Computed values

Crystal  Symmetry  System  Method  Remark  Result
Ga2SeTe2  R3m, rhombohedral  in the Sb2SeTe2 lattice  BEEF-vdW  doubtful: a control may not isolate what it is meant to, or may not be quite as described  density of electronic states g(E) within roughly 0.2 eV on either side of the Fermi level 0.399 states/eV per atom
CuO  Cmce, orthorhombic  +0.75% shear, axes [010] and [100]  rev-vdW-DF2  -  density of electronic states g(E) within roughly 0.2 eV on either side of the Fermi level 0.765 states/eV per atom; strain-induced change in total energy 0.141 meV/atom; shear stress τ 0.131 GPa
Y3NiZn2Al3  P-62m, hexagonal  -  LDA  -  density of electronic states g(E) within roughly 0.2 eV on either side of the Fermi level 0.707 states/eV per atom
CoPdB2  Pmc21  on the lattice of CoNiB2  HSEsol  -  density of electronic states g(E) within roughly 0.2 eV on either side of the Fermi level 0.343 states/eV per atom
Hf2Zr6ON  Fm-3m  -  LDA  -  density of electronic states g(E) within roughly 0.2 eV on either side of the Fermi level 0.799 states/eV per atom
TiCrP  P-62m, hexagonal  -  HSE06  -  density of electronic states g(E) within roughly 0.2 eV on either side of the Fermi level 0.311 states/eV per atom
Y4Au3Zn  P4/mmm, tetragonal  -  r2SCAN  -  density of electronic states g(E) within roughly 0.2 eV on either side of the Fermi level 0.540 states/eV per atom
CoNi5Cu4  P4/mmm, tetragonal  -  r2SCAN  -  density of electronic states g(E) within roughly 0.2 eV on either side of the Fermi level 0.875 states/eV per atom; highest spin magnetic moment among all atomic sites 2.092 Bohr magnetons